The etch step *HfF4 + *O + HF(g) + HF(g) → *HfF4-F + *O-H + HF(g) (HF splitting its H-F bond over HfF4 and O, with a second HF as the proton's relay) on fluorinated m-HfO2(-111), F areal density 18.3 × 10¹⁴ cm⁻² (initial bond lengths at one Hf site: Hf–O 1.96, 1.98, 2.22 Å, Hf–F 2.01, 2.05, 2.14, 2.34 Å, cell area 1.31 nm²) was studied in transition-state theory on HSE06-D3(BJ)//r2SCAN+rVV10 (remark: not checked against measurements; the products lie above the transition state; the surface is metastable, as it has a lower form), where its log10 of the first-order rate constant in s⁻¹ for reaction of the adsorbed reactant at 25 °C equals -10.6, its log10 of the first-order rate constant in s⁻¹ for reaction of the adsorbed reactant at 250 °C equals -0.8 and its log10 of the first-order rate constant in s⁻¹ for reaction of the adsorbed reactant at 600 °C equals 4.4.